- YSc2InN4 (space group Pmm2, #25), biaxially strained by -2% in the (010) plane: r²SCAN energy relative to the unstrained cell 13.36 meV/atom, mean in-plane stress, positive in tension -8.682 GPa